Calculated properties

Within rev-vdW-DF2, a 2-atom Al cluster on the hydroxylated m-HfO₂ (1̄11) surface, with terminal and bridging OH coverages of 2.3 and 2.3 nm⁻² (lowest-energy isomer identified, without surface reaction) (remark: the same calculation in r2SCAN+rVV10 missed its lab check; rests on an intact structure that is metastable against reacting with the surface) is found to have a binding energy per atom relative to isolated adatoms (positive = bound) of -0.02 eV, a single-atom removal energy, referenced to an isolated adatom on the surface of -0.04 eV, a ΔE per atom relative to bulk metal of 1.23 eV and an energy released per atom on forming the adsorbed cluster from free gas-phase atoms (positive if exothermic) of 2.12 eV.

Within r2SCAN-D4/SMD//B3LYP-D4, the cleavage of the Si-N bond in Si(NH₂)(OH)₂-N(SiH₃)₂ (Si3N4 cluster model) by aqueous HF in the presence of H₃PO₄ (explicit solvation by 3 extra waters, 1 molar etchant in preassociated form, associative channel) (remark: this method missed its lab check; the change with temperature is unreliable; probably overstates the barrier, as another protonated group would leave first; ωB97M-V's Si-N barriers are far below those from measured etch rates) is found to have a common logarithm of the transition-state theory (TST) rate per bond per second with 1 molar pre-associated etchant at 80 °C of 9.6 and a common logarithm of the transition-state theory (TST) rate per bond per second with 1 molar pre-associated etchant at 160 °C of 9.9.